Calculated properties

Formula & Symmetry & Functional & Result \\
\hline
Sr2CaPt7Si2 & R-3m & DFT-r2SCAN & N(E$_{F}$) including spin-orbit coupling 0.35 per eV per atom \\
monoclinic K$_{3}$Ce$_{2}$PaSe$_{6}$ & C2/m & r²SCAN+rVV10 & N(E$_{F}$) including spin-orbit coupling 0.63 per eV per atom \\
AsBa$_2$BiIn & P2$_1$/m & r²SCAN+rVV10 & N(E$_{F}$) including spin-orbit coupling 0.55 per eV per atom \\
orthorhombic Ti$_{12}$AuSn$_{3}$ & Pmmm & DFT-r2SCAN & N(E$_{F}$) including spin-orbit coupling 0.84 per eV per atom \\
monoclinic Au$_{8}$ZnAl$_{2}$ & C2/m & DFT-r2SCAN & N(E$_{F}$) including spin-orbit coupling 0.20 per eV per atom \\
cubic Ca$_{6}$SbO$_{8}$ & Fm-3m & DFT-r2SCAN & N(E$_{F}$) including spin-orbit coupling 0.16 per eV per atom \\
Ti6TaAl5 & Cmmm & DFT-r2SCAN & N(E$_{F}$) including spin-orbit coupling 0.79 per eV per atom; cohesive energy per atom with spin-orbit coupling (SOC) 4.79 eV per atom \\
ScHf5N6 & C2/m & DFT-r2SCAN & N(E$_{F}$) including spin-orbit coupling 0.27 per eV per atom; cohesive energy per atom with spin-orbit coupling (SOC) 7.20 eV per atom \\
trigonal V$_{2}$CTe$_{2}$ & P-3m1 & r²SCAN+rVV10 & N(E$_{F}$) including spin-orbit coupling 0.39 per eV per atom \\
BaRh2Bi2 & Fddd & r²SCAN+rVV10 & N(E$_{F}$) including spin-orbit coupling 0.63 per eV per atom \\
Au$_2$CuMg & P4/mmm & DFT-r2SCAN & N(E$_{F}$) including spin-orbit coupling 0.26 per eV per atom \\
tetragonal La$_{2}$Au$_{4}$AlSi$_{3}$ & P-4m2 & DFT-r2SCAN & N(E$_{F}$) including spin-orbit coupling 0.32 per eV per atom \\
tetragonal Hf$_{2}$MnFeIr$_{2}$Al$_{2}$ & P-4m2 & DFT-r2SCAN & N(E$_{F}$) including spin-orbit coupling 0.63 per eV per atom; cohesive energy per atom with spin-orbit coupling (SOC) 5.69 eV per atom \\
tetragonal Ta$_{4}$AlGe & P4/mcc & DFT-r2SCAN & N(E$_{F}$) including spin-orbit coupling 0.57 per eV per atom \\
tetragonal BaLaAu$_{2}$ & P4/mmm & DFT-r2SCAN & N(E$_{F}$) including spin-orbit coupling 0.88 per eV per atom \\
orthorhombic Hf$_{3}$IrC & Cmcm & DFT-r2SCAN & N(E$_{F}$) including spin-orbit coupling 0.71 per eV per atom; cohesive energy per atom with spin-orbit coupling (SOC) 7.32 eV per atom \\
YWFe11 & Imm2 & DFT-r2SCAN & N(E$_{F}$) including spin-orbit coupling 0.60 per eV per atom; cohesive energy per atom with spin-orbit coupling (SOC) 4.74 eV per atom \\
Nb2PtTe6 & C2/m & r²SCAN+rVV10 & N(E$_{F}$) including spin-orbit coupling 0.22 per eV per atom \\
cubic Li$_{2}$AuSn & F-43m & DFT-r2SCAN & N(E$_{F}$) including spin-orbit coupling 0.25 per eV per atom \\
orthorhombic Sr$_{3}$Au$_{4}$Ge$_{4}$ & Immm & DFT-r2SCAN & N(E$_{F}$) including spin-orbit coupling 0.46 per eV per atom \\
orthorhombic HfNb$_{4}$In & Cmmm & DFT-r2SCAN & N(E$_{F}$) including spin-orbit coupling 0.70 per eV per atom \\
rhombohedral Ca$_{3}$Ta$_{3}$WN$_{8}$ & R-3m & DFT-r2SCAN & N(E$_{F}$) including spin-orbit coupling 0.39 per eV per atom; cohesive energy per atom with spin-orbit coupling (SOC) 6.21 eV per atom \\
Hf2Rh5As & Pbam & DFT-r2SCAN & N(E$_{F}$) including spin-orbit coupling 0.07 per eV per atom \\
cubic Ra$_{2}$MgPtO$_{6}$ & Fm-3m & DFT-r2SCAN & N(E$_{F}$) including spin-orbit coupling 0.23 per eV per atom \\